Computed values

We ran r2SCAN on r2SCAN+rVV10 geometries on a C atom (bonded to 2 H and C, and to Hf of the surface) of intact adsorbed AlEt3 on fluorinated monoclinic HfO2(-111) with a surface F density of 18.3 × 10¹⁴ cm⁻² (surface coverage 0.76 nm⁻²) (remark: the surface is metastable, as it has a lower form; partly dissociated, with a bond stretched by over 18%; a bond of the surface opens) and found that its Bader charge on C in the ground state is -0.50 e, its q_Bader(C) with the core hole (hole charge included) is -1.31 e and its adsorbate Bader electron gain in the core-hole state (overstates charge transfer) is 0.27.
We ran r2SCAN on r2SCAN+rVV10 geometries on a C atom (in a molecule with no bond to the surface; bonded to 3 H and N) of intact adsorbed MeNH2 on amorphous SiO2 with 4.1 OH groups/nm² (surface coverage 0.69 nm⁻²) (remark: one small patch, and a learned potential made the glass; the surface is metastable, as it has a lower form) and found that its Bader charge on C in the ground state is 0.32 e, its q_Bader(C) with the core hole (hole charge included) is -0.76 e and its adsorbate Bader electron gain in the core-hole state (overstates charge transfer) is 0.08.